DFT results

| Compound | Case | Functional | Remark | Result |
|---|---|---|---|---|
| amorphous HfO$_{2}$ with 6.7×10¹⁴ OH/cm² | reaction O-H* + Hf(NEtMe)4 → O-Hf(NEtMe)3* + HNEtMe (Hf(NEtMe)4 = tetrakis(ethylmethylamido)hafnium) at a full inhibitor layer of (dimethylamino)trimethylsilane (bound by SiMe3(NMe2) + H* → SiC3H9* + C2H7N; 2.5 per nm²), less one molecule per cell,, 1.19 nm² slab cell, gas phase at 10 Pa | transition-state theory on r2SCAN+rVV10 | not checked against measurements; from a constrained structure, not a true saddle; one patch of a glass that a learned potential made; the top may be a constrained point on the way into the layer; with estimated vibrations | log k$_{b}$ (base 10, backward reaction, s⁻¹) at 250 °C 3.1; log10 of the probability of reaction per gas-surface collision at 250 °C -7.0 |
| clean Ru(0001) | reaction [C4H7O]* + MoO2Cl2 → Cl* + [C4H7O]MoO2Cl* at a full inhibitor layer of butanal (bound by butanal → C4H7O* + ½ H2; 3.8 per nm²), 1.57 nm² slab cell, gas phase at 10 Pa | transition-state theory on rev-vdW-DF2//r2SCAN+rVV10 | not checked against measurements; from a constrained structure, not a true saddle; with estimated vibrations | log k$_{b}$ (base 10, backward reaction, s⁻¹) at 400 °C 11.9 |
| bare TiN(100) | reaction C5H9O2* → C5H9O* + O* at a full inhibitor layer of pivalic acid (bound by tBuCOOH → C5H9O2* + ½ H2; 3.9 per nm²), 1.78 nm² cell | transition-state theory on r2SCAN+rVV10 | this method missed its lab check on layers' densities and losses; the products may lie far above their lowest places; with estimated vibrations | log k$_{b}$ (base 10, backward reaction, s⁻¹) at 250 °C 11.9 |
| clean W(110) | reaction 2 SiC4H11O3* → SiC4H10O3* + C4H10 + SiH2O3* at a full inhibitor layer of butyltrihydroxysilane (bound by Si(nBu)(OH)3 → SiC4H11O3* + ½ H2; 5.4 per nm²), A = 1.48 nm² per cell | transition-state theory on optB88-vdW//r2SCAN+rVV10 | r2SCAN+rVV10 missed its lab check on layers' densities and losses; other bonds change too; the products may lie far above their lowest places; with estimated vibrations | log k$_{b}$ (base 10, backward reaction, s⁻¹) at 250 °C -12.0 |
| amorphous Al$_{2}$O$_{3}$ with 7.2×10¹⁴ OH/cm² | reaction C10H23OSi* + H2 → C10H24OSi + H* at a full inhibitor layer of (dimethylamino)dimethyl(octyl)silane (bound by SiMe2(nOct)(NMe2) + H* → SiC10H23* + C2H7N; 2.7 per nm²), 1.11 nm² slab cell, gas phase at 10 Pa | transition-state theory on optB88-vdW//r2SCAN+rVV10 | r2SCAN+rVV10 missed its lab check on layers' densities and losses; crowded by its periodic images; one patch of a glass that a learned potential made; the slab has a lower form | log k$_{b}$ (base 10, backward reaction, s⁻¹) at 250 °C 12.2; log10 of the probability of reaction per gas-surface collision at 250 °C -23.9 |
| bare Cu(111) | reaction [C5HF6O2]* + HfCl4 → Cl* + [C5HF6O2]HfCl3* at a full inhibitor layer of hexafluoroacetylacetone (enol) (bound by Hhfac → C5HO2F6* + ½ H2; 2.7 per nm²), 1.48 nm² cell, gas at 10 Pa | transition-state theory on rev-vdW-DF2//r2SCAN+rVV10 | not checked against measurements; a higher saddle may lie on the way; a product has no bond to the surface, and might desorb; from a constrained structure, not a true saddle; the top may be a constrained point on the way into the layer; with estimated vibrations | log k$_{b}$ (base 10, backward reaction, s⁻¹) at 250 °C -4.8 |
| bare Mo(110) | reaction [O]* + Mo(cht)(CO)3 → [O]Mo(cht)(CO)2* + CO (Mo(cht)(CO)3 = tricarbonyl(cycloheptatriene)molybdenum) at a full inhibitor layer of acetic acid (bound by AcOH → C2H3O* + O* + ½ H2; 3.9 per nm²), 1.54 nm² cell, gas at 10 Pa | transition-state theory on r2SCAN+rVV10 | not checked against measurements; a spectator ligand has slipped on or left its metal; from a constrained structure, not a true saddle; with estimated vibrations | log k$_{b}$ (base 10, backward reaction, s⁻¹) at 250 °C 8.1 |
| bare cubic TaN(100), distorted | reaction HfCp(NMe2)3 → Hf(C5H5)(NMe2)2* + NMe2* (HfCp(NMe2)3 = (cyclopentadienyl)tris(dimethylamido)hafnium), 1.54 nm² slab cell, gas phase at 10 Pa | transition-state theory on rev-vdW-DF2//r2SCAN+rVV10 | this method missed its lab check on sticking probabilities; a structure isn't fully relaxed; its electronic state is in doubt; the ideal slab's distortion is peculiar to this cell | log k$_{b}$ (base 10, backward reaction, s⁻¹) at 250 °C 2.4; log10 of the probability of reaction per gas-surface collision at 250 °C 0.0 |